DFT-r2SCAN predicts that the (0001) surface of CaZr2Ge2O6(BO3)2 in R-3 (remark: may be polar) has a surface energy σ of 2.50 J m-2.
DFT-r2SCAN gives the (011) surface of BaAg8 in Cmcm a surface energy σ of 0.71 J m-2.
r2SCAN+rVV10 predicts that the (01-13) surface of Cs2BiTe2I in P-3m1 has a surface energy σ of 0.26 J m-2.
DFT-r2SCAN predicts that the (102) face of TiVC2 in Pmmn, orthorhombic has a surface energy σ of 1.48 J m-2.
DFT-r2SCAN predicts that the (120) face of Zr3Ti5Re in P1, triclinic has a surface energy σ of 2.00 J m-2.
DFT-r2SCAN predicts that the (311) face of Rh2Sb in Fm-3m, cubic has a surface energy σ of 1.56 J m-2.
DFT-r2SCAN predicts that the (11-20) face of ZnPCl in P63/mmc, hexagonal (remark: may be polar) has a surface energy σ of 0.18 J m-2.
DFT-r2SCAN gives the (110) face of Ag2Au in Immm, orthorhombic a surface energy σ of 0.92 J m-2.